Computed values

When CaTiNbIr2 in I-4m2 is calculated with HSE12s, the DOS near EF (about ±0.4 eV) is 0.518 states/eV per atom.

When a neutral Ni antisite on the Mn site in MnRuNiAl intermetallic in F-43m (supercell size: 32 atoms) is calculated with r²SCAN, the average displacement of first-nearest-neighbor atoms away from the defect site is -0.028 angstrom and the largest displacement of a host atom is 0.044 angstrom.

We ran HSE06 on a neutral Co antisite on the Ni site in CoNi₂Ga₆ intermetallic in P-3m1 (supercell size: 36 atoms) and found that its DOS near EF (about ±0.4 eV) is 0.364 states/eV per atom.

We ran vdW-DF-cx on the (110) surface plane of TaCo₄Al₅ intermetallic in P4/mmm (8.0 Å thick film) (remark: doubtful: it includes the strain energy of another functional's geometry) and found that its surface formation energy is 2.5 J/m².